triclinic Al9Ni2Ti (#2) / BEEF-vdW (remark: doubtful: the cell and its end members may not have kept one structure) / energy of mixing from NiAl3 and TiAl3 in the C2/m structure 56.02 meV/atom